## a C dangling bond (backed by three Si) with added OH near the interface of SiO2 on the polar faces of 4H-SiC, 0.9 Å into the 4H-SiC from interface 2, the C face, (000-1), of 4H-SiC against SiO2
HISS results
remark: one site in one model; the site was built around H, so may be tight; a lower structure may be missing; its depth differs with its charge; not checked against measurements
binding energy (positive if bound) relative to a free OH radical, charge 0 before and after: 2.67 eV
binding energy (positive if bound) relative to a free OH radical (Fermi level at the VBM of 4H-SiC): 2.67 eV
binding energy (positive if bound) relative to a free OH radical (Fermi level at mid-gap of 4H-SiC): 2.67 eV
binding energy (positive if bound) relative to a free OH radical (Fermi level at the CBM of 4H-SiC): 1.27 eV

## As dangling bond (backed by two Ga and one As) with added OH near the interface of Al2O3 on As-terminated GaAs(001), 1.2 Å into GaAs from its As-terminated (001) underside, which forms interface 2 with Al2O3
HSE06 hybrid DFT results
remark: one site in one model; the site was built around H, so may be tight; a lower structure may be missing; the passivant also bonds to other atoms; a nearby site is lower; a lower state of another sort isn't counted; not checked against measurements
binding energy (positive if bound) relative to a free OH radical, charge -1 before and after: 2.07 eV

## OH-decorated Ge dangling bond with three Ge back-bonds near the Al2O3/Ge(001) interface, 0.3 Å below the upper Al2O3/Ge(001) interface (interface 1), in the Ge
r2SCAN meta-GGA results
remark: one site in one model; includes a wider rearrangement of the stack; the site was built around H, so may be tight; a lower structure may be missing; the passivant also bonds to other atoms; not checked against measurements
ΔEb (positive if bound) relative to a free OH radical for EF = E_VBM(Ge): 2.81 eV
binding energy of OH relative to the free radical (positive = bound), Fermi energy at the Ge gap centre: 2.94 eV
OH binding energy vs. the free radical, positive when bound, EF at the Ge CBM: 3.07 eV